| formula | symmetry | system | method | QTAIM (Bader) net atomic charge of Sn at the saddle point [e] | Sn magnetic moment at the saddle point [μ_B] | saddle-point relaxation volume [Å3] | d_min(Sn-N) at the TS [angstrom] | d_min(Sn-Nb) at the TS [angstrom] |
|---|---|---|---|---|---|---|---|---|
| NbN | P6̄m2 | interstitial tin diffusion | r2SCAN meta-GGA | 0.39 | 0 | 30.0 | 2.00 | 2.39 |